Calculated properties

Task: estimate the hybrid DFT (HSE06) result for a Mn substitutional on Ga next to a N-site vacancy in wurtzite GaN (space group P63mc) (most stable configuration of each charge state) (remark: not checked against measurements).
Answer: relaxation volume of the defect with charge -1, electron chemical potential at the VBM -1.4 Å3, relaxation volume in charge state -1 with the Fermi level at the conduction band minimum -7.5 Å3, dΔE_f/dε for (001) in-plane biaxial strain (positive in tension), q = -1, ε_F = 0 at the VBM 62 meV/%, dE_f/dε for uniaxial stress ∥ [100] (ε > 0 in tension, q = -1, E_F = E_VBM, min. over orientations) -29 meV/% and max. dE_f/dε over orientations (uniaxial stress ∥ [100], tensile ε > 0, q = -1, E_F = E_VBM) 46 meV/%